At the r2SCAN+rVV10//rev-vdW-DF2 level, the reaction AlH2(hfac)* → AlH(hfac)* + H* on Ru(0001) (hfac: hexafluoroacetylacetonate) (remark: this method puts whole depositions too far uphill) shows an energy of reaction with all species adsorbed separately of -0.33 eV.